Calculated properties

## orthorhombic Cu2Ta3S6 in Cmcm, orthorhombic
optB86b-vdW results
density: 7.53 g/cm³
energy above competing phases: 14 meV/atom
states at Fermi level: 0.28 per eV per atom

## Hf3Zr3NiTe2 in Amm2
r2SCAN results
density: 9.95 g/cm³
energy above competing phases: 36 meV/atom
cohesive energy: 5.64 eV/atom
states at Fermi level: 0.45 per eV per atom

## tetragonal TlS in I4/mcm
r2SCAN+rVV10 results
density: 7.61 g/cm³
energy above competing phases: -1 meV/atom
cohesive energy: 3.04 eV/atom
experiment: density 7.62 g/cm³ (tetragonal)

## tetragonal Ca3BC2H in P4/mmm, tetragonal
r2SCAN results
density: 2.42 g/cm³
energy above competing phases: 94 meV/atom
cohesive energy: 4.56 eV/atom
states at Fermi level: 0.19 per eV per atom

## rhombohedral KIF6 in R-3m, rhombohedral
vdW-DF3-opt2 results
density: 3.59 g/cm³
energy above competing phases: 7 meV/atom

## monoclinic HfClF3 in P21/m, monoclinic
rev-vdW-DF2 results
density: 5.22 g/cm³
energy above competing phases: 66 meV/atom

## CsRbPtP2 in Cmcm
r2SCAN+rVV10 results
density: 5.41 g/cm³
energy above competing phases: -17 meV/atom
cohesive energy: 3.64 eV/atom

## tetragonal Na2ZnGeS4 in I-4, tetragonal
r2SCAN+rVV10 results
density: 2.92 g/cm³
energy above competing phases: 14 meV/atom
cohesive energy: 3.52 eV/atom

## trigonal KSn2F5 in P3, trigonal
r2SCAN results
density: 4.17 g/cm³
energy above competing phases: 7 meV/atom
cohesive energy: 4.07 eV/atom

## cubic NaPd3N in Pm-3m, cubic
r2SCAN results
density: 8.22 g/cm³
energy above competing phases: 141 meV/atom
cohesive energy: 3.60 eV/atom
states at Fermi level: 0.65 per eV per atom

## rhombohedral CsSbF6 in R-3m, rhombohedral
r2SCAN results
density: 4.04 g/cm³

## tetragonal BaIr2Si2 in I4/mmm, tetragonal
PBEsol results
density: 9.81 g/cm³
states at Fermi level: 0.24 per eV per atom

## Li2BeF4 in I4/m
r2SCAN+rVV10 results
density: 1.73 g/cm³
cohesive energy: 4.81 eV/atom

## rhombohedral Sb4Te3 in R-3m, rhombohedral
r2SCAN+rVV10 results
density: 6.41 g/cm³
energy above competing phases: 6 meV/atom
cohesive energy: 2.76 eV/atom
states at Fermi level: 0.03 per eV per atom

## rhombohedral TlInS2 in R-3m, rhombohedral
r2SCAN results
density: 6.56 g/cm³
energy above competing phases: -19 meV/atom
cohesive energy: 3.29 eV/atom

## monoclinic Y2O2(C2O4) in C2/m, monoclinic
r2SCAN results
density: 4.12 g/cm³
energy above competing phases: 141 meV/atom
cohesive energy: 6.62 eV/atom

## orthorhombic ScOCl in Pmmn, orthorhombic
r2SCAN+D4 results
density: 2.87 g/cm³

## monoclinic Cs2SiOS2 in C2/m, monoclinic
r2SCAN+rVV10 results
density: 3.48 g/cm³
energy above competing phases: 47 meV/atom
cohesive energy: 4.35 eV/atom

## La2GeI2 in R-3m
vdW-DF3-opt2 results
density: 5.47 g/cm³
energy above competing phases: -8 meV/atom

## cubic ZrOS in P213, cubic
r2SCAN results
density: 4.94 g/cm³
energy above competing phases: -31 meV/atom
cohesive energy: 6.63 eV/atom
experiment: density 4.87 g/cm³ (cubic)

## tetragonal SrRu2P2 in I4/mmm, tetragonal
r2SCAN results
density: 6.36 g/cm³
energy above competing phases: -220 meV/atom
cohesive energy: 5.27 eV/atom
states at Fermi level: 0.31 per eV per atom

## monoclinic RuSb2Te in P21/c, monoclinic
r2SCAN results
density: 7.70 g/cm³
energy above competing phases: -42 meV/atom
cohesive energy: 3.72 eV/atom

## As4SeS4 in C2/c
r2SCAN+rVV10 results
density: 3.56 g/cm³
cohesive energy: 3.15 eV/atom

## trigonal CsBa2Au3 in P-3m1, trigonal
PBE results
density: 8.04 g/cm³
energy above competing phases: 81 meV/atom
cohesive energy: 2.82 eV/atom
states at Fermi level: 0.66 per eV per atom